## clean TiN(100) slab, O atom (bonded to Ti of the surface) of reacted N2O (split into N2 (on Ti) and O (on Ti)), at a coverage of 0.86/nm²
r2SCAN ΔSCF on r2SCAN+rVV10 geometries results
remark: not checked against measurements; other products may be lower
ΔBE(O 1s) vs. O bonded to N in N2O(g) (adsorbate-free surface work function Φ added): -10.15 eV
O 1s BE shift, initial-state part (adsorbate-free surface WF added, reference: O bonded to N in gas-phase N2O): -5.48 eV
O 1s core-level shift minus its initial-state part, both relative to O bonded to N in gas-phase N2O and with the adsorbate-free surface work function added: -4.67 eV

## a-In2O3, O atom (neighbours In at 2.07 Å (which has 5 O), In at 2.11 Å (5 O), In at 2.14 Å (6 O)), quenched structure 3, no defects
r2SCAN ΔSCF results
remark: not checked against measurements; a learned potential made the glass
O 1s core-level shift (CLS) from the mean O binding energy in the pristine film: -0.08 eV

## bare Rh(111) slab, O atom (in C10H10Co2O4; bonded to C, and to Rh of the surface) of reacted dicobalt hexacarbonyl tert-butylacetylene (split into C10H10Co2O4 (on Rh) and 2 × CO (on Rh)), at a coverage of 1.01/nm²
RPBE ΔSCF on r2SCAN+rVV10 geometries results
remark: not checked against measurements; other products may be lower
core-level O 1s binding-energy shift (relative to O bonded to C in gaseous CCTBA, after adding the adsorbate-free surface's work function): -3.57 eV

## alpha-Al2O3 [R-3c], F on O's site next to a vacancy of Al, charge -2, atom: O with 3 Al at 1.76 to 1.84 Å, 2.1 Å from the defect
r2SCAN ΔSCF results
remark: such values missed their lab check
O 1s core-level binding energy shift from the defect-free crystal: -1.69 eV
O 1s BE shift due to initial-state effects, relative to the perfect lattice: -1.89 eV
final-state contribution to the O 1s core-level shift relative to the perfect crystal: 0.20 eV

## a-In–Ga–Zn–O with cation ratio In:Ga:Zn = 2:1:1, O atom (of a hydroxyl; neighbours In at 2.24 Å (which has 5 O), In at 2.35 Å (6 O), In at 2.48 Å (4 O); H at 0.968 Å; 0.97 Å from the defect) at interstitial H (charge -1; as a hydroxyl; nearest metals In at 2.7 Å, In at 2.8 Å, In at 2.9 Å, Ga at 2.9 Å and Ga at 2.9 Å)
r2SCAN ΔSCF results
remark: a learned potential made the glass; metals trap two of the electrons, and in HSE06 such forms are almost never as stable as charge +1; includes a lasting rearrangement of the glass; without the cell's charged background, about 0.2 eV higher per unit of positive charge
O 1s core-level shift (CLS) from the mean O binding energy in the pristine film: 1.54 eV

## a-In–Ga–Zn–O with cation ratio In:Ga:Zn = 2:1:2, O atom (neighbours Ga at 1.83 Å (which has 4 O), Ga at 1.95 Å (5 O), In at 2.21 Å (6 O); 3.92 Å from the defect) at an O vacancy (charge 0; the missing O was bonded to 2 In, 1 Ga and 1 Zn; nearest metals Zn at 1.5 Å, In at 1.9 Å, Ga at 2.5 Å, In at 2.6 Å and Zn at 3.1 Å)
r2SCAN ΔSCF results
remark: not checked against measurements; a learned potential made the glass
O 1s core-level shift (CLS) from the mean O binding energy in the pristine film: -0.13 eV

## amorphous InGaZnO4 (cooled at 270 K/ps), O atom (of a hydroxyl; neighbours Zn at 2.03 Å (which has 4 O), Zn at 2.07 Å (4 O), In at 2.33 Å (6 O); H at 0.965 Å; 0.97 Å from the defect) at interstitial H (charge +1; as a hydroxyl; nearest metals Zn at 2.6 Å, Zn at 2.6 Å, Zn at 2.7 Å, In at 2.9 Å and Ga at 3.1 Å)
LAK ΔSCF on r2SCAN geometries results
remark: a learned potential made the glass; without the cell's charged background, about 0.2 eV higher per unit of positive charge
O 1s core-level shift (CLS) from the mean O binding energy in the pristine film: 1.73 eV

## CoSi2(111) (bare, Si-Co-Si termination), O atom (in CO; bonded to C) of reacted Co(CO)3(NO) (split into C2CoNO3 (on Co and Si) and CO (on Co)), at a coverage of 0.91/nm²
r2SCAN ΔSCF on r2SCAN+rVV10 geometries results
remark: not checked against measurements; other products may be lower
ΔBE(O 1s) vs. O bonded to C in Co(CO)3(NO)(g) (adsorbate-free surface work function Φ added): -2.83 eV
O 1s BE shift, initial-state part (adsorbate-free surface WF added, reference: O bonded to C in gas-phase Co(CO)3(NO)): -0.07 eV
O 1s core-level shift minus its initial-state part, both relative to O bonded to C in gas-phase Co(CO)3(NO) and with the adsorbate-free surface work function added: -2.76 eV

## a-HfO2-coated a-In3GaZn2O8, O atom (bonded to 4 Hf at 2.03 to 2.32 Å; 2.5 Å from the defect's centre; 3.3 Å into the amorphous HfO2 from the interface) at an O vacancy (charge 0; 4.4 Å into the amorphous HfO2 from the interface) in a stack
HSE06 ΔSCF results
remark: atoms' shifts narrowly missed their lab check; one small model of the interface; includes this model's interface dipole
O 1s binding energy shift relative to the average inside the defect-free amorphous In3GaZn2O8: -0.14 eV

## a-In-Ga-O (cation ratio In:Ga = 3:1), O atom (neighbours Ga at 1.86 Å (which has 3 O), In at 2.13 Å (5 O), In at 2.21 Å (5 O); 1.88 Å from the defect) at an O vacancy holding one H (charge -1; as H on metal; the missing O was bonded to 3 In and 1 Ga; nearest metals Ga at 1.3 Å, In at 1.7 Å, In at 2.6 Å, In at 2.6 Å and In at 3.7 Å)
r2SCAN ΔSCF results
remark: not checked against measurements; a learned potential made the glass; metals trap two of the electrons, and in HSE06 such forms are almost never as stable as charge +1; without the cell's charged background, about 0.2 eV higher per unit of positive charge
O 1s core-level shift (CLS) from the mean O binding energy in the pristine film: -0.59 eV

## amorphous In-Ga-Zn oxide (In:Ga:Zn = 3:1:2), O atom (neighbours Zn at 1.91 Å (which has 4 O), In at 2.04 Å (5 O), In at 2.11 Å (5 O)), defect-free, quenched sample 5
r2SCAN ΔSCF results
remark: not checked against measurements; a learned potential made the glass
O 1s core-level shift (CLS) from the mean O binding energy in the pristine film: -0.40 eV

## metal-insulator-metal stack (amorphous Al2O3, Mo(110) electrodes, O excess of 6.2 atoms/nm²), O atom (bonded to 1 Nb at 2.04 Å and 3 Mo at 2.09 to 2.16 Å; bonded to the added Nb; 1.3 Å outside the electrode's outer plane) at Nb on Al's site (2.1 Å into the amorphous Al2O3 from the electrode's outer plane) in a stack
PBEsol ΔSCF on r2SCAN geometries results
remark: atoms' shifts narrowly missed their lab check; one small model of the interface; the stack has a lower, rebuilt form
O 1s core-level shift relative to the same atom in the defect-free structure: 0.22 eV
O 1s core-level shift in the initial-state approximation, with respect to the same atom in the absence of the defect: 0.50 eV
final-state term of ΔEB(O 1s) relative to the same atom in the defect-free model: -0.28 eV

## bare Co(0001) slab, O atom (bonded to 3 Co of the surface; one of 2 alike) of reacted O2 (split into 2 × O (on Co)), at a coverage of 1.19/nm²
PBEsol ΔSCF on r2SCAN+rVV10 geometries results
remark: not checked against measurements; other products may be lower
O 1s BE shift from O with 2 bonded H neighbors in H2O vapor (WF of the adsorbate-free surface added): -5.07 eV

## 4H-silicon carbide, complex of an interstitial O atom and an interstitial F atom (O(i)–F(i)), 4H polytype, charge -1, on the C site with 4 Si at 1.88 to 1.90 Å, atom: O with 1 C at 1.43 Å and 2 Si at 1.63 to 1.91 Å, part of the defect
PBEsol ΔSCF on r2SCAN geometries results
remark: such values missed their lab check
O 1s BE shift referenced to the oxygen-on-carbon defect with charge +2: -2.42 eV

## amorphous In-Zn oxide (In:Zn = 1:1), O atom (neighbours Zn at 1.97 Å (which has 4 O), In at 2.10 Å (5 O), In at 2.14 Å (5 O), In at 2.62 Å (5 O); 2.54 Å from the defect) at an O vacancy holding two H (charge 0; as two H on metals; the missing O was bonded to 3 In and 1 Zn; nearest metals Zn at 1.9 Å, In at 2.1 Å, In at 2.2 Å, In at 2.7 Å and Zn at 3.2 Å)
r2SCAN ΔSCF results
remark: not checked against measurements; a learned potential made the glass
O 1s core-level shift (CLS) from the mean O binding energy in the pristine film: -0.17 eV

## a-In-Zn-O (cation ratio In:Zn = 1:2), O atom (neighbours Zn at 1.91 Å (which has 4 O), Zn at 1.98 Å (5 O), In at 2.07 Å (6 O), Zn at 2.12 Å (5 O)), quenched structure 2, no defects
LAK ΔSCF on r2SCAN geometries results
remark: not checked against measurements; a learned potential made the glass
O 1s core-level shift (CLS) from the mean O binding energy in the pristine film: -0.24 eV

## Si(001)–HfO2 interface, O atom (bonded to 3 Hf at 2.09 to 2.12 Å; 3.2 Å from the defect's centre; 2.4 Å into the amorphous HfO2 from the interface) at a Si dangling bond (backed by three Si) with added Cl (charge 0; 0.3 Å into the amorphous HfO2 from the interface) in a stack
r2SCAN ΔSCF on HSE06 geometries results
remark: atoms' shifts narrowly missed their lab check; one small model of the interface
O 1s core-level shift relative to the same atom in the defect-free structure: -0.08 eV

## amorphous In-Ga-Zn oxide (In:Ga:Zn = 5:1:3), O atom (neighbours Ga at 1.87 Å (which has 4 O), Zn at 1.88 Å (3 O), Zn at 1.91 Å (4 O); 2.86 Å from the defect) at an O vacancy (charge +2; the missing O was bonded to 2 In and 2 Zn; nearest metals In at 2.4 Å, Zn at 2.5 Å, Zn at 2.5 Å, In at 2.7 Å and Zn at 3.0 Å)
HSE06 ΔSCF on r2SCAN geometries results
remark: not checked against measurements; a learned potential made the glass; without the cell's charged background, about 0.2 eV higher per unit of positive charge
O 1s core-level shift (CLS) from the mean O binding energy in the pristine film: 0.37 eV

## a-Ga-Zn-O (cation ratio Ga:Zn = 5:1), O atom (neighbours Ga at 1.88 Å (which has 4 O), Ga at 1.98 Å (4 O), Ga at 2.05 Å (5 O), Zn at 2.15 Å (4 O); 3.74 Å from the defect) at an O vacancy holding one H (charge -1; as H on metal; the missing O was bonded to 3 Ga; nearest metals Ga at 1.3 Å, Ga at 2.0 Å, Ga at 2.4 Å, Ga at 3.0 Å and Ga at 3.5 Å)
r2SCAN ΔSCF results
remark: not checked against measurements; a learned potential made the glass; metals trap two of the electrons, and in HSE06 such forms are almost never as stable as charge +1; without the cell's charged background, about 0.2 eV higher per unit of positive charge
O 1s core-level shift (CLS) from the mean O binding energy in the pristine film: 0.27 eV

## (101) face of alpha-cristobalite SiO2 carrying 4.9 hydroxyls per square nanometre as single silanols, O atom (in a molecule with no bond to the surface; bonded to C and Si; accepting an H bond from O) of intact adsorbed SiMe3(OEt), at a coverage of 0.61/nm²
HSE06 ΔSCF on r2SCAN+rVV10 geometries results
remark: not checked against measurements
core-level O 1s binding-energy shift (relative to O bonded to C and Si in gaseous SiMe3(OEt)): 0.41 eV

## clean AlN(10-10) slab, O atom (bonded to H and C, and to Al of the surface) of intact adsorbed iPrOH, at a coverage of 1.08/nm²
HSE06 ΔSCF on r2SCAN+rVV10 geometries results
remark: not checked against measurements; at best metastable, as a reacted form is lower
core-level O 1s binding-energy shift (relative to O bonded to H and C in gaseous iPrOH): 0.97 eV

## a-In–Ga–Zn–O with cation ratio In:Ga:Zn = 1:1:2, O atom (of a hydroxyl; neighbours Zn at 2.08 Å (which has 5 O), Zn at 2.10 Å (4 O), In at 2.35 Å (3 O); H at 0.969 Å; 0.97 Å from the defect) at interstitial H (charge -1; as a hydroxyl; nearest metals Zn at 2.3 Å, Zn at 2.5 Å, Zn at 2.6 Å, In at 2.9 Å and Zn at 2.9 Å)
LAK ΔSCF on r2SCAN geometries results
remark: a learned potential made the glass; it may ionize in a larger cell; metals trap two of the electrons, and in HSE06 such forms are almost never as stable as charge +1; includes a lasting rearrangement of the glass; without the cell's charged background, about 0.2 eV higher per unit of positive charge
O 1s core-level shift (CLS) from the mean O binding energy in the pristine film: 1.37 eV

## a-In–Ga–Zn–O with cation ratio In:Ga:Zn = 1:4:1, O atom (neighbours Ga at 1.81 Å (which has 4 O), Ga at 1.85 Å (4 O), Zn at 1.99 Å (5 O)), quenched structure 1, no defects
LAK ΔSCF on r2SCAN geometries results
remark: not checked against measurements; a learned potential made the glass
O 1s core-level shift (CLS) from the mean O binding energy in the pristine film: 0.51 eV

## a-In–Ga–Zn–O with cation ratio In:Ga:Zn = 2:1:3, O atom (of a hydroxyl; neighbours Zn at 2.01 Å (which has 4 O), Ga at 2.19 Å (5 O), In at 2.21 Å (6 O); H at 0.980 Å; 0.98 Å from the defect) at interstitial H (charge +1; as a hydroxyl; nearest metals Zn at 2.3 Å, In at 2.3 Å, Zn at 2.4 Å, Ga at 2.7 Å and Zn at 3.0 Å)
HSE06 ΔSCF on r2SCAN geometries results
remark: a learned potential made the glass; without the cell's charged background, about 0.2 eV higher per unit of positive charge
O 1s core-level shift (CLS) from the mean O binding energy in the pristine film: 1.70 eV